crystal & symmetry & system & theory & E$_{f}$ [eV] \\
\hline
CaSnN2 & R-3m & neutral N vacancy, N-rich & DFT-r2SCAN & 3.08 \\
BaMgO2 & P3121 & neutral Ba vacancy, Ba-rich & DFT-r2SCAN & 8.57 \\
MgIr2Be2 & P4/mbm & neutral Mg vacancy, Mg-rich & DFT-r2SCAN & 2.51 \\
Ta$_{3}$AsO$_{10}$ & P1, no. 1 & neutral missing oxygen atom, O-rich & DFT-r2SCAN & 2.39 \\
Na$_{9}$Ag$_{3}$BiNb$_{3}$O$_{16}$ & R3m, no. 160 & neutral missing oxygen atom, O-rich & r²SCANh & 2.07 \\
MnNi$_{8}$Zn$_{3}$N$_{3}$ & Pmmm, no. 47 & neutral missing nitrogen atom, N-rich & DFT-r2SCAN & 0.41 \\
Zn$_{5}$P$_{2}$Se$_{2}$ & P$\bar{4}$m2, no. 115 & neutral missing zinc atom, Zn-rich & r²SCAN+rVV10 & 0.53 \\
pyrochlore lanthanum stannate & - & neutral missing oxygen atom, O-rich & DFT-r2SCAN & 4.77 \\